DFT results

RPBE//r2SCAN+rVV10 run on ScF3(100) surface at its five-coordinated site, reaction Sc(PEt3)2* + 3 F* → Sc vacancy + ScF3(PEt3)2(g) at a top Sc atom (originally bonded to 5 F), 1.62 nm² cell (remark: not checked against measurements; a state may be metastable; includes a rearrangement of the surface; the vacancy's form may be peculiar to r2SCAN+rVV10) finished: etch product desorption energy = 0.71 eV
HSE06-D3(BJ)//r2SCAN+rVV10 run on GaF3(01-12) at its fivefold site, reaction Ga(OH)2* + F* → Ga vacancy + GaF(OH)2(g) at a top Ga atom (originally bonded to 5 F), 2.01 nm² cell (remark: not checked against measurements) finished: etch product desorption energy = 4.98 eV
RPBE//r2SCAN+rVV10 run on CdF2 (111) surface, reaction Cd(py)* + 2 F* → Cd vacancy + CdF2(py)(g) (py = pyridine) at a top Cd atom (originally bonded to 7 F), 1.50 nm² cell (remark: not checked against measurements) finished: etch product desorption energy = 2.05 eV
rev-vdW-DF2//r2SCAN+rVV10 run on α-AlF3(01-12) with one extra AlF3 formula unit, reaction Al(OiPr)3* → Al(OiPr)3(g) at the added Al atom (originally bonded to 5 F), 1.92 nm² cell (remark: not checked against measurements) finished: etch product desorption energy = 4.20 eV
r2SCAN+rVV10 run on amorphous HfOF2, reaction Hf(CO)* + 4 F* → Hf vacancy + HfF4(CO)(g) at a top Hf atom (originally bonded to 6 F), 1.39 nm² cell (remark: not checked against measurements; a state may be metastable; one site of one small amorphous model) finished: etch product desorption energy = 3.14 eV
r2SCAN+rVV10 run on fluorinated rutile SnO2(110) surface with F coverage of 9.3 nm⁻², reaction Sn(CF3COO)* + 3 F* → Sn vacancy + SnF3(CF3COO)(g) at a top Sn atom (originally bonded to 5 O and 1 F), 1.29 nm² cell (remark: not checked against measurements; sensitive to the slab's thickness) finished: etch product desorption energy = 5.78 eV
ωB97M-V//r2SCAN+rVV10 run on HfF4(100) surface with one added formula unit of HfF4, reaction Hf(OCH3)2* + 2 F* → HfF2(OCH3)2(g) at the added Hf atom (originally bonded to 6 F), 1.52 nm² cell (remark: not checked against measurements) finished: etch product desorption energy = 2.94 eV
r2SCAN+rVV10 run on HfO2(-111) (monoclinic, fluorinated surface, 18.3 F/nm²), reaction HfBr2* + 2 F* → Hf vacancy + HfF2Br2(g) at a top Hf atom (originally bonded to 6 F; already out on the surface, 6.3 Å from its lattice site), in a rebuilt form of the surface, 1.31 nm² cell (remark: not checked against measurements; the surface has many rebuilt forms, and lower ones may exist; the surface is metastable, as it has a lower form) finished: etch product desorption energy = 2.69 eV
RPBE//r2SCAN+rVV10 run on amorphous ZrF4, reaction Zr(C2H5)4* → Zr vacancy + Zr(C2H5)4(g) at a top Zr atom (originally bonded to 6 F), 1.39 nm² cell (remark: not checked against measurements; one site of one small amorphous model) finished: etch product desorption energy = -0.13 eV
HSE06-D3(BJ)//r2SCAN+rVV10 run on (111)-oriented bixbyite In2O3 with a clean surface, reaction InCl3(THF)2* + 3 H* (on O) → In vacancy holding 3 H + InCl3(THF)2(g) at a top In atom (originally bonded to 5 O), 1.78 nm² cell (remark: not checked against measurements; a state may be metastable) finished: etch product desorption energy = 2.99 eV
HSE06-D3(BJ)//r2SCAN+rVV10 run on (111)-oriented bixbyite Y2O3 with a clean surface, reaction YCl3(NH3)* + 3 H* (on O) → Y vacancy holding 3 H + YCl3(NH3)(g) at a top Y atom (originally bonded to 5 O), 1.94 nm² cell (remark: not checked against measurements; a state may be metastable) finished: etch product desorption energy = 6.71 eV
HSE06-D3(BJ)//r2SCAN+rVV10 run on fluorinated β-Ga2O3(010) with 11.6 F/nm², reaction Ga(en)* + 3 F* → Ga vacancy + GaF3(en)(g) (en = ethylenediamine) at a top Ga atom (originally bonded to 3 F and 2 O), 1.37 nm² cell (remark: not checked against measurements; the surface is metastable, as it has a lower form) finished: etch product desorption energy = 5.56 eV
rev-vdW-DF2//r2SCAN+rVV10 run on chlorinated monoclinic HfO2(-111), with 9.2 Cl per nm², reaction Hf(tfac)3* + Cl* → Hf vacancy + HfCl(tfac)3(g) (tfac = trifluoroacetylacetonate) at a top Hf atom (originally bonded to 4 O and 3 Cl), 1.31 nm² cell (remark: not checked against measurements; crowded by its periodic images; includes the strain of a crowded layer; may include a rearrangement of the surface) finished: etch product desorption energy = 1.39 eV
rev-vdW-DF2//r2SCAN+rVV10 run on α-PdCl2(110), reaction PdBr* + Cl* → Pd vacancy + PdClBr(g) at a top Pd atom (originally bonded to 4 Cl), 1.55 nm² cell (remark: not checked against measurements; another spin state is close in energy) finished: etch product desorption energy = 4.59 eV
ωB97M-V//r2SCAN+rVV10 run on InF3 (01-12) surface, reaction In(dmae)2* + F* → In vacancy + InF(dmae)2(g) (dmae = 2-dimethylaminoethoxide) at a top In atom (originally bonded to 6 F), 1.17 nm² cell (remark: not checked against measurements) finished: etch product desorption energy = 4.92 eV
ωB97M-V//r2SCAN+rVV10 run on fluorinated α-Al2O3(0001), with 10.2 F per nm², reaction Al(CF3COO)3* → Al vacancy + Al(CF3COO)3(g) at a top Al atom (originally bonded to 3 F and 3 O), in a rebuilt form of the surface, 1.37 nm² cell (remark: not checked against measurements; a state may be metastable; the surface has many rebuilt forms, and lower ones may exist) finished: etch product desorption energy = 5.87 eV